compound & system & functional & remark & result \\
\hline
gaseous SiMe2(OSiMe3)2 & name: octamethyltrisiloxane & ωB97M-V//ωB97X-D3(BJ) & - & C 2p contribution to the orbital from which the electron is removed in vertical ionisation 53 %; O 2p contribution to the orbital from which the electron is removed in vertical ionisation 30 %; H 1s contribution to the orbital from which the electron is removed in vertical ionisation 4 %; C 2s contribution to the orbital from which the electron is removed in vertical ionisation 4 %; Si 3p contribution to the orbital from which the electron is removed in vertical ionisation 4 %; portion of the vertically ionised orbital falling outside the shells occupied in the free atoms 4 % \\
monoclinic HfO₂ & P atom occupying an O lattice site, charge +2, spin 1/2, on the O site with 3 Hf at a mean 2.08 Å, about C1 symmetry, nucleus: O with 3 Hf at 2.03 to 2.14 Å, 2.66 Å from the atom with the most spin & DD-PBE0 on HSE06 geometries & this charge is never the stable one & isotropic hyperfine parameter a for ¹⁷O -12.6 MHz; ¹⁷O dipolar hyperfine coupling T (A∥ = a_iso + 2T) -6.01 MHz; eQV_zz/h at the ¹⁷O nucleus -0.77 MHz; spin density integrated over the atom's Voronoi cell 0.038 electrons \\
gas-phase dissociation SiF4(NHMe2)⁺ (in loosely held pieces) → SiF4⁺ + HNMe2 & - & ωB97M-V//ωB97X-D3(BJ) & not checked against measurements & E_diss at 0 K 7.14 eV \\
GaP & Hf atom occupying a Ga lattice site, q = +1, n_def = 1 × 10²⁰ cm⁻³, no scattering by free carriers & r2SCAN + T-matrix and Boltzmann transport & this method missed its lab check on dopants that give free carriers & LTC at 300 K with the defect modelled solely by its mass difference ΔM 37.7 W/(m K) \\
otherwise H-covered Si(001)-(2×1) with SB steps (rebonded) & reaction PH3(g) → PH2* + H* (dissociative adsorption) at the two atoms of the upper terrace's last dimer (bare Si and bare Si), slab model with a 4.73 nm² lateral cell & transition-state theory on HSE06-D3(BJ)//r2SCAN+rVV10 with a CCSD(T) cluster correction & r2SCAN+rVV10 missed its lab check on barriers & common logarithm of the rate constant in s⁻¹ for the adsorbed reactant to cross the barrier at 800 °C 9.6; common logarithm of the rate constant in s⁻¹ for the adsorbed reactant to cross the barrier at 1000 °C 10.1 \\
amorphous In-Ga mixed oxide with a molar In-to-Ga ratio of 3:1 & O atom (bonded to 3 In and 1 Ga at 1.91 to 2.20 Å), melt-quench model no. 3, without defects & LAK on r2SCAN geometries & such values missed their lab check; a learned potential made the glass; the sign means little, as η is near 1 & C_Q (e²qQ/h) of ¹⁷O 2.26 MHz \\
HfO₂ in the tetragonal P42/nmc structure with Al replacing 12.5% of the cations, charge-balanced by vacancies on 3.12% of the O sites & zero stress, one Hf₂₈Al₄O₆₂ special quasirandom structure (SQS) & HSE06 & not checked against measurements; the tetragonal cell is distorted, and is tetragonal only on average & minimum pseudocubic lattice parameter 5.023 Å; pseudocubic lattice parameter b_pc, with a_pc ≤ b_pc ≤ c_pc 5.071 Å; length of the longest pseudocubic cell edge 5.214 Å \\
bare Ru(0001) & methoxo(methyl)bis(methylcyclopentadienyl)hafnium adsorbed on a full inhibitor layer of ethanol (bound by EtOH → C2H5O* + ½ H2; 5.7 per nm²), less one molecule per cell,, 1.57 nm² cell & transition-state theory on r2SCAN+rVV10 & not checked against measurements; with estimated vibrations & 150 °C rate constant for desorption as the intact molecule, as log10(k/s⁻¹) 11.7 \\